phenol adsorbed on β-Si3N4(0001) with 6.0 NH2 and 6.0 NH per nm² (coverage 0.67 per nm², intact) was studied in RPBE-D3//r²SCAN+rVV10 (remark: not checked against measurements), where its adsorbate binding energy E_b (more negative = stronger binding) equals -0.77 eV. Within HISS, (N₂)_i in amorphous In–Ga–Zn–O (In:Ga:Zn = 1:1:2) (at a site beside a void where it rests at charge 0 as an N2 molecule, with N bonded to no metal, and N bonded to In at 2.57 Å, Fermi level at the conduction band minimum, against N2 gas) (remark: a learned potential made the glass; not checked against measurements; without dispersion; one site in one model) is found to have a formation energy of the defect in the 0 charge state of 1.21 eV. an isolated F⁰–Ar⁰ atom pair (lowest electronic state found, spin-unrestricted) was studied in scalar-relativistic r²SCAN, where its ⟨S²⟩ at 1.4 Å equals 0.75, its ⟨S²⟩ at 1.5 Å equals 0.75, its ⟨S²⟩ at 1.6 Å equals 0.75, its ⟨S²⟩ at 1.8 Å equals 0.75, its ⟨S²⟩ at 2 Å equals 0.75 and its ⟨S²⟩ at 2.2 Å equals 0.75. Within PBEsol + non-self-consistent spin-orbit coupling on rescaled r²SCAN geometries, a self-supporting film (orientation (11-20), thickness 0.65 nm) of MoP (P-6m2, #187) (4 atomic layers, 300 K, current along [1-100]) (remark: not checked against measurements) is found to have a G_ball/W (ΔE_F = -0.2 eV) of 4.77 G₀/nm, a G_ball/W (ΔE_F = -0.1 eV) of 3.61 G₀/nm, a G_ball/W (ΔE_F = +0.1 eV) of 3.11 G₀/nm and a G_ball/W (ΔE_F = +0.2 eV) of 3.81 G₀/nm.